We ran LDA on a (101)-oriented Ti4IrRh surface [No. 123] (5.8 Å film) and found that its workfunction is 3.53 eV.
When the (100) surface of SrCo2GeN [Cmcm] (3.9 Å film) is calculated with r²SCAN, the workfunction is 3.20 eV.